Calculated properties

With r2SCAN+rVV10, we obtain for RbSb₅V₃ in P6/mmm a Re(ε) at 633 nm of 8.2 and an imaginary permittivity ε″ at 633 nm of 12.
Calculations on Hf₃Ir₄Mg in R3̄m with r2SCAN yield a Re(ε) at 633 nm of 0.42 and an imaginary permittivity ε″ at 633 nm of 14.
With r2SCAN, we obtain for CGe₆Nb₁₀ in P3̄1m a Re(ε) at 633 nm of -2.2 and an imaginary permittivity ε″ at 633 nm of 25.
With r2SCAN, we obtain for Ag₈Au₂Ga in C2/m a Re(ε) at 633 nm of -18 and an imaginary permittivity ε″ at 633 nm of 4.9.
Calculations on PdInGa in Pnma with r2SCAN yield a Re(ε) at 633 nm of -11 and an imaginary permittivity ε″ at 633 nm of 17.
With r2SCAN, we obtain for Ca2Pt2AsP in Pmc21 a Re(ε) at 633 nm of 9.2 and an imaginary permittivity ε″ at 633 nm of 21.
Calculations on CaAg2 in P6/mmm with r2SCAN yield a Re(ε) at 633 nm of -8.8 and an imaginary permittivity ε″ at 633 nm of 11.
With r2SCAN, we obtain for Sc5Pd4In in P4/mmm a Re(ε) at 633 nm of -4.0 and an imaginary permittivity ε″ at 633 nm of 9.5.
Calculations on La₃Mg₇Sn₄ in C2/m with r2SCAN yield a Re(ε) at 633 nm of 1.8 and an imaginary permittivity ε″ at 633 nm of 22.
Calculations on N₂ScZr₂ in Immm with r2SCAN yield a Re(ε) at 633 nm of 1.8 and an imaginary permittivity ε″ at 633 nm of 10.
Calculations on Ir₂Mg₅Y in Immm with r2SCAN yield a Re(ε) at 633 nm of -7.7 and an imaginary permittivity ε″ at 633 nm of 17.
Calculations on CaMg₃Sr₃ in Cmmm with r2SCAN yield a Re(ε) at 633 nm of -6.6 and an imaginary permittivity ε″ at 633 nm of 6.2.